DFT results

Hf3Se4STe, two-dimensional crystal / LDA (remark: doubtful: it includes the strain energy of another functional's geometry) / alloy formation energy referenced to the corresponding Hf3Se5Te and Hf3S5Te sheets -0.261 meV per atom
Hf2GaSi (Pmn2_1) / PET-OMat-S (machine-learned potential) / volume per atom 18.0 Å³ per atom